| formula | space group | theory | lattice parameter along the a axis [angstrom] | b [angstrom] | lattice constant c [angstrom] |
|---|---|---|---|---|---|
| Ag2InSe2S | Cc | DFT-r2SCAN | 7.241 | 12.66 | 7.182 |